We ran GGA-PBEsol on Sr₆Cd₄GeP₇ (Cm) (far configuration) (remark: doubtful: the reference from which the result counts may be unsound) and found that its E_int of the pair (< 0 for attraction) is 0.474 eV.